Computed values

ordered Ge0.5Si2.5N4 (Pm), oxygen-on-nitrogen substitution (O_N) (site 7 of 8), site fraction 1/16; SevenNet-0 (machine-learned potential); substitution energy -1.07 eV
Zn5MgO6 (R3), lithium-on-zinc substitution (Li_Zn) (site 1 of 3), site fraction 1/20; PET-OMAD-S (machine-learned potential); substitution energy -0.15 eV
WMoO6 (P4mm), Nb substituting for Mo, 1 in 4; PBEsol; substitution energy -0.88 eV
SnCu4N4 (P-43m), sulfur-on-nitrogen substitution (S_N), site fraction 1/16; PET-MAD-S 1.6 (machine-learned potential); substitution energy -1.92 eV
Ti8CN3 (Cmmm), oxygen-on-nitrogen substitution (O_N) (site 2 of 2), site fraction 1/6; r²SCAN (remark: doubtful: it includes the strain energy of another functional's geometry); substitution energy -1.61 eV
lead aluminate (Ama2), gallium-on-aluminum substitution (Ga_Al), site fraction 1/12; WC (remark: doubtful: it includes the strain energy of another functional's geometry); substitution energy 2.90 eV
scandium orthoaluminate (R3c), germanium-on-aluminum substitution (Ge_Al), site fraction 1/8; PBEsol; substitution energy 5.84 eV
ordered Hf0.5Zr0.5SeTe (P3m1), iodine-on-selenium substitution (I_Se) (next to 3 Hf), site fraction 1/8; LDA (remark: doubtful: it includes the strain energy of another functional's geometry); substitution energy 0.13 eV
InBTeF4 (F-43m), bromine-on-tellurium substitution (Br_Te), site fraction 1/4; revPBE (remark: doubtful: it includes the strain energy of another functional's geometry); substitution energy -1.37 eV
WMoS4 (R3m), In substituting for Mo, 1 in 4; PBE+D3(BJ); substitution energy 5.55 eV
TaSiC2 (P3m1), nitrogen-on-carbon substitution (N_C) (next to 1 Si and 3 Ta), site fraction 1/16; PBEsol; substitution energy -2.06 eV
cotunnite-type calcium dihydride (Pnma), bismuth-on-calcium substitution (Bi_Ca), site fraction 1/8; r²SCAN (remark: doubtful: it includes the strain energy of another functional's geometry); substitution energy 5.06 eV
rhombohedral potassium metaniobate, iridium-on-niobium substitution (Ir_Nb), site fraction 1/9; PET-OMat-S (machine-learned potential); substitution energy 7.58 eV
CuAuTi2Si4 (P-4m2), tantalum-on-titanium substitution (Ta_Ti), site fraction 1/8; MACE-MPA-0 (machine-learned potential); substitution energy 0.39 eV
ordered Ga0.5Al0.5N (P3m1), phosphorus-on-nitrogen substitution (P_N) (next to 3 Al and 1 Ga), site fraction 1/18; AM05 (remark: doubtful: it includes the strain energy of another functional's geometry); substitution energy 3.56 eV
ordered Mg0.375Zn0.625O (P3m1), silver-on-zinc substitution (Ag_Zn) (site 5 of 5), site fraction 1/15; PBE (remark: doubtful: it includes the strain energy of another functional's geometry); substitution energy 3.95 eV